With rev-vdW-DF2//r2SCAN+rVV10, we obtain for the reaction MoCp2H2 → MoH(C5H5)2* + H* (MoCp2H2 = bis(cyclopentadienyl)dihydridomolybdenum) at a full inhibitor layer of bis(dimethylamino)dimethylsilane (bound by SiMe2(NMe2)2 → SiC4H12N* + C2H6N*; 1.3 per nm²) on bare W(110) slab (1.48 nm² cell) (remark: not checked against measurements; the inhibitors move aside, over an unknown barrier) a final-state energy with products adsorbed, relative to reactants at infinite separation of 0.74 eV.

Calculations on the reaction [CH3O3S]* + MoO2Cl2 → Cl* + [CH3O3S]MoO2Cl at a full inhibitor layer of methanesulfonic acid (bound by MeSO3H + OH* → CH3SO3* + H2O; 3.4 per nm²) on a-SiO2 with an OH site density of 4.1 sites/nm² (1.45 nm² cell) with ωB97M-V//r2SCAN+rVV10 (remark: not checked against measurements; one patch of a glass that a learned potential made; the slab has a lower form) yield a final-state energy with products adsorbed, relative to reactants at infinite separation of -0.17 eV and a reaction energy to the fully separated products, referenced to the separated reactants of 0.67 eV.

With rev-vdW-DF2, we obtain for the Langmuir–Hinshelwood step AlI(a) + H(a) → Al(a) + HI(a) on the (110) face of Mo (remark: this method puts whole depositions too far uphill) a reaction energy with each species adsorbed separately of 1.97 eV.

Calculations on formation of cyclo[CH2CH2CH2CH2CH2CH2CHCH]* and H* from cyclo[CH2CH2CH2CH2CH2CH2CH2CH]* on the Rh(211) facet with r2SCAN+rVV10//rev-vdW-DF2 (remark: not checked against measurements; the slab's lower magnetic state isn't used) yield a reaction energy with each species adsorbed separately of -0.73 eV.

With r2SCAN+rVV10//rev-vdW-DF2, we obtain for the dissociation of adsorbed cyclo[C(CH2CH3)(O)CHCHCHCH] into adsorbed EtCp and adsorbed O on the Co(0001) surface (remark: not checked against measurements) a reaction energy with each species adsorbed separately of -0.64 eV.

With optB88-vdW//r2SCAN+rVV10, we obtain for the reaction Ru(tmm)(CO)3 → Ru(tmm)(CO)2* + CO (Ru(tmm)(CO)3 = tricarbonyl(trimethylenemethane)ruthenium) on amorphous Si2N2O with 1.7 NH2, 3.4 OH and 3.4 NH per nm² (1.18 nm² cell) (remark: not checked against measurements; its edge-sharing tetrahedra may be unusually reactive; one patch of a glass that a learned potential made; the slab has a lower form) a final-state energy with products adsorbed, relative to reactants at infinite separation of 0.38 eV, a reaction energy to the fully separated products, referenced to the separated reactants of 0.65 eV and an energy required to desorb the gaseous product of 0.27 eV.

Calculations on the splitting of adsorbed MoO2Br into adsorbed MoOBr and one oxygen adatom on the silicon-terminated (10-11) plane of hexagonal MoSi2 with RPBE//rev-vdW-DF2 (remark: this method puts whole depositions too far uphill) yield a reaction energy with each species adsorbed separately of 0.03 eV.

With rev-vdW-DF2, we obtain for the dissociation of adsorbed SiIOCH3 into adsorbed CH3O and SiI on the Si-terminated TaSi2(10-12) surface (remark: not checked against measurements; a pose with a barely broken bond is lower) a reaction energy with each species adsorbed separately of -0.53 eV.

Calculations on the reaction PhEt* → cyclo[C(CHCH3)CHCHCHCHCH]* + H* on Ru(0001) (PhEt: ethylbenzene) with RPBE//rev-vdW-DF2 (remark: not checked against measurements) yield a reaction energy with each species adsorbed separately of -0.30 eV.

Calculations on the reaction OH* + BuSH → SBu* + H2O (BuSH = butanethiol) on (2×1)-reconstructed Si(100) with each dimer capped by one OH and one H (OH groups all on the same side of the row) (1.18 nm² cell) with rev-vdW-DF2//r2SCAN+rVV10 (remark: not checked against measurements) yield a final-state energy with products adsorbed, relative to reactants at infinite separation of -0.62 eV, a reaction energy to the fully separated products, referenced to the separated reactants of -0.14 eV, a reaction energy including product desorption, relative to the separated reactants, with the surface annealed of -0.25 eV and an energy required to desorb the gaseous product of 0.48 eV.

With HSE06-D3(BJ)//r2SCAN+rVV10, we obtain for the reaction HfCp2Me2 → Hf(C5H5)2Me* + Me* (HfCp2Me2 = bis(cyclopentadienyl)dimethylhafnium) on a-TiO2 with an OH site density of 4.1 sites/nm² (1.46 nm² cell) (remark: not checked against measurements; one patch of a glass that a learned potential made) a final-state energy with products adsorbed, relative to reactants at infinite separation of -1.76 eV.

Calculations on decomposition of surface-bound CH2OH to HCHO* and H* on Ru/Si-terminated CsCl-type RuSi (110) with optB88-vdW//rev-vdW-DF2 (remark: not checked against measurements) yield a reaction energy with each species adsorbed separately of -0.29 eV.

Calculations on the etch step *AlCl + HCl(g) → *AlCl-Cl + H (on 1 Cl) (HCl splitting its H-Cl bond) on chlorinated α-Al2O3(0001) (terminal Cl: 5.1 nm⁻², bridging OH: 5.1 nm⁻²) (1.37 nm² cell) with rev-vdW-DF2//r2SCAN+rVV10 (remark: not checked against measurements; other bonds change too; the product isn't quite the equation's) yield a reaction energy from separated reactants to product of -0.19 eV.

Calculations on the reaction Ir(acac)(CO)2* + H* → Ir(CO)2* + Hacac* on Si-terminated IrSi(011) (axes b < a < c) (Hacac: acetylacetone (enol), acac: acetylacetonate) with RPBE//rev-vdW-DF2 (remark: this method puts whole depositions too far uphill) yield a reaction energy with each species adsorbed separately of -0.94 eV.

Calculations on the reaction C2H5* → H* + C2H4(g) (β-hydride elimination; the group's β H atom goes to a surface P atom that is bonded to its site) at the two atoms of one dimer (In-C2H5 and bare P) on otherwise clean InP(001)-2×4 with mixed dimers (2.77 nm² cell) with RPBE//r2SCAN+rVV10 (remark: not checked against measurements) yield an overall reaction energy, products separated of 0.49 eV, a reaction energy to the adsorbed products, before desorption of 0.79 eV and an energy of desorption of the gaseous product of -0.30 eV.

Calculations on *CH2CHCCH → *CH2CHCC + *H on the Al/Co-terminated CoAl(110) facet with optB88-vdW//rev-vdW-DF2 (remark: not checked against measurements) yield a reaction energy with each species adsorbed separately of 0.01 eV.